Simulation summary

When the Sb diffusion step along Si³⁺-O-Si³⁺ in SiO2/Si(001) interface model B (across site 6, Si-O-Si bond angle of 137°) is calculated with PET-MAD (a learned potential), the reaction energy of the hop is 0.392 eV and the migration energy is 0.444 eV.

When the Sn-for-Si substitution at plane 4, site 1 (4-fold coordinated by Si) in a-Mo0.33Si0.67-on-Si contact sample 3 is calculated with a tunnelling model on HSE06+SOC, the log₁₀[ρ_c/(Ω cm²)] is -8.62.

We ran HSE06 (VASP, on a learned potential's structure) on silicon migration across the 152° Si⁴⁺–O–Si⁴⁺ bridge (no. 42) in model G of SiO2 glass and found that its reaction energy of the hop is 0.322 eV and its migration energy is 3.40 eV.

When the Ru (21-30) grain boundary with O at interstitial site 1 is calculated with PET-MAD (a learned potential), the per-defect segregation energy is -1.69 eV, the boundary energy γ is 0.62 J/m² and the excess volume per unit area is 0.366 Å.

When O adsorbed on monolayer Al on Ir/Re(0001) under +6% strain is calculated with r²SCAN (VASP), the oxygen adsorption energy (θ = 1/4 ML) is -4.89 eV, the adsorption energy of oxygen on increasing the coverage from 1/4 to 1/2 ML is -5.04 eV, the O adsorption energy (θ = 1/2 → 1 ML) is -5.32 eV and the ω_⊥ of adsorbed O at θ = 1/4 ML is 472 cm-1.

We ran PET-MAD (a learned potential) on a Σ27(115) grain boundary in Cu with its roomy atom taken out and its tight atom taken out, in a 3-fold cell and found that its per-defect segregation energy is -0.187 eV, its boundary energy γ is 1.42 J/m² and its excess volume per unit area is 0.519 Å.

We ran r2SCAN meta-GGA on a Σ11(332) grain boundary in Ir with substitutional Cl at both the loose and tight sites and found that its per-defect segregation energy is -2.71 eV, its excess volume per unit area is 1.34 Å and its RA product is 0.7913 fΩ m².

When the Ru (10-14) GB (configuration 2) with a vacancy at its compressed site is calculated with PET-MAD (a learned potential), the per-defect segregation energy is -1.67 eV, the boundary energy γ is 1.93 J/m² and the excess volume per unit area is 0.287 Å.

When the As-for-Si substitution at plane 1, site 1 (4-fold coordinated by Si) in a-Ti0.33Si0.67-on-Si contact sample 2 is calculated with r²SCAN (our DFT code, unrelaxed), the segregation energy relative to the bulk is -0.598 eV and the change in electron Schottky barrier height is -0.233 eV.

When the arsenic impurity occupying germanium site 3 in plane 3, surrounded by 1 Ge and 3 Si, at an amorphous Ti0.50(Si,Ge)0.50 contact on Si0.5Ge0.5 (sample 11) is calculated with r²SCAN (VASP, relaxed), the segregation energy relative to the bulk is -0.46 eV, the change in electron Schottky barrier height is -0.942 eV and the volume increase due to the dopant is 0.993 Å3.

We ran PET-MAD (a learned potential) on Se migrating along Al-O-Si⁴⁺ (Al substituting for Si⁴⁺) in amorphous SiO2 (model B, across 2, Si-O-Si bond angle 117°) and found that its reaction energy of the hop is 1.26 eV and its migration energy is 1.41 eV.

When O on Pt(111) under +2% strain is calculated with r²SCAN (VASP, free layers: 2, k points: 12, layers: 4, spin orbit: False), the oxygen adsorption energy (θ = 1/4 ML) is -1.43 eV, the adsorption energy of oxygen on increasing the coverage from 1/4 to 1/2 ML is -0.915 eV, the ΔΦ at 1/4 ML is 0.11 eV and the ω_⊥ of adsorbed O at θ = 1/4 ML is 457 cm-1.

We ran PET-MAD (a learned potential) on C hopping along Ge(for Si³⁺)-O-Si⁴⁺ at a Si(110)/SiO2 interface, model G (across 7: Si-O-Si 130°) at -4.0% strain and found that its form. energy w.r.t. the atom in c-Si is 3.28 eV and its reaction energy of the hop is 0.496 eV.

We ran r²SCAN (VASP, relaxed) on the P-for-Si substitution at plane 3, site 1 (4-fold coordinated by Si) in a-Zr0.50Si0.50-on-Si contact sample 3 and found that its segregation energy relative to the bulk is -0.387 eV, its change in electron Schottky barrier height is -0.486 eV and its volume increase due to the dopant is 1.84 Å3.

When an oxygen adlayer on a Be(0001) slab at +7% strain with the second metal layer replaced by Ni is calculated with PET-MAD (a learned potential), the oxygen adsorption energy (θ = 1/4 ML) is -5.53 eV, the adsorption energy of oxygen on increasing the coverage from 1/4 to 1/2 ML is -5.84 eV, the O adsorption energy (θ = 1/2 → 1 ML) is -5.31 eV and the ω_⊥ of adsorbed O at θ = 1/4 ML is 458 cm-1.

When oxygen on a monolayer of Ni on Cu(111) at -2% strain is calculated with BEEF-vdW (Quantum ESPRESSO), the oxygen adsorption energy (θ = 1/4 ML) is -2.42 eV, the adsorption energy of oxygen on increasing the coverage from 1/4 to 1/2 ML is -1.43 eV, the O adsorption energy (θ = 1/2 → 1 ML) is 0.181 eV, the ΔΦ at 1/4 ML is 0.57 eV and the ω_⊥ of adsorbed O at θ = 1/4 ML is 489 cm-1.

When substitutional In on Si site 2 (1 Ti and 4 Si neighbors) in layer 2 of the a-Ti0.50Si0.50/Si interface (sample 23) is calculated with a tunnelling model on r²SCAN (VASP, relaxed, spin orbit: False), the log₁₀[ρ_c/(Ω cm²)] is -8.91.

When a-Ti0.50Si0.50/Si contact sample 22 with interstitial P in the film (site 3, neighbors: 1 Ti, 6 Si) is calculated with PET-MAD (a learned potential, unrelaxed), the segregation energy relative to the bulk is 2.21 eV.

When the O–Si⁴⁺–O hop of B around site 4 (∠Si–O–Si = 115° and 117°) in a-SiO2 with one V_O is calculated with PET-MAD (a learned potential), the reaction energy of the hop is 0.984 eV and the migration energy is 2.63 eV.

We ran the mean of r²SCAN and BEEF-vdW on O/Mo(110) (300 L O2 at 600 K) and found that its E_ad of the most recently adsorbed O atoms is -3.22 eV and its mean ΔE_ads per adsorbed O atom is -3.78 eV.

We ran kinetic Monte Carlo on PET-MAD (a learned potential) on O/Nb(110) (30 L O2 at 400 K) and found that its oxygen coverage is 0.84 ML.

When S for Si in plane 4 (site 8, with 4 Si as neighbours) at a contact of amorphous Ti0.50Si0.50 on Si, wide sample 9 is calculated with r2SCAN meta-GGA, the volume increase due to the dopant is 0.488 Å3, the energy left over after taking out the dopant atom is 0.0015 eV and the residual volume change after dopant removal (absolute value) is 0.70 Å3.

We ran PET-MAD (a learned potential) on the Mo Σ3(111) grain boundary with C substituted at the tight site and found that its per-defect segregation energy is -1.31 eV, its boundary energy γ is 0.581 J/m² and its excess volume per unit area is 0.415 Å.

When the B-for-Si substitution at plane 3, site 1 (4-fold coordinated by Si) in a-Ni0.50Si0.50-on-Si contact sample 1 is calculated with r2SCAN meta-GGA, the volume increase due to the dopant is -9.17 Å3, the energy left over after taking out the dopant atom is -0.00019 eV and the residual volume change after dopant removal (absolute value) is 0.19 Å3.

When the Sb-for-Si substitution at plane 1, site 2 (4-fold coordinated by Si) in a-Ti0.33Si0.67-on-Si contact sample 2 is calculated with PET-MAD (a learned potential, unrelaxed), the segregation energy relative to the bulk is -0.332 eV.

We ran kinetic Monte Carlo on PET-MAD (a learned potential) on oxygen on V(110), after 1000 L of O2 at 600 K and found that its oxygen coverage is 0.99 ML.

When oxygen on Al_ML/Ag(111) is calculated with the mean of r²SCAN and BEEF-vdW, the oxygen adsorption energy (θ = 1/4 ML) is -4.47 eV, the adsorption energy of oxygen on increasing the coverage from 1/4 to 1/2 ML is -4.57 eV, the O adsorption energy (θ = 1/2 → 1 ML) is -5.50 eV, the ΔΦ at 1/4 ML is -0.18 eV, the ω_⊥ of adsorbed O at θ = 1/4 ML is 333 cm-1 and the E(swapped) − E(unswapped) for the top two layers under oxygen is 2.1 eV/atom.

When a Σ19(116) grain boundary in Ir, second form, with its tight atom taken out is calculated with r²SCAN (VASP, on a learned potential's structure, mesh ang: 32), the per-defect segregation energy is -1.22 eV and the boundary energy γ is 2.05 J/m².

When sulfur replacing silicon at site 1 (surrounded by 2 Ge and 2 Si) in atomic layer 1 of sample 11 of an amorphous Ti0.50(Si,Ge)0.50 contact on Si0.5Ge0.5 is calculated with r²SCAN (VASP, relaxed), the segregation energy relative to the bulk is -1.45 eV, the change in electron Schottky barrier height is -0.107 eV and the volume increase due to the dopant is -0.559 Å3.

When the Co Σ27(115) GB with two H interstitials (sites 1 and 3) and Si substituting for Co at the compressed site is calculated with r²SCAN (VASP, mesh ang: 45), the per-defect segregation energy is -0.216 eV and the boundary energy γ is 0.542 J/m².

We ran PET-MAD (a learned potential) on the Ir Σ5(210) GB with interstitial P (site 1) and interstitial B (site 2) in a 2× supercell and found that its per-defect segregation energy is -1.20 eV, its boundary energy γ is 0.22 J/m² and its excess volume per unit area is 0.730 Å.

We ran r²SCAN (CP2K, on a learned potential's structure) on the Ru Σ7(0001) twist grain boundary with O at interstitial site 1 and S substituted at the loose site and found that its RA product is 0.6325 fΩ m².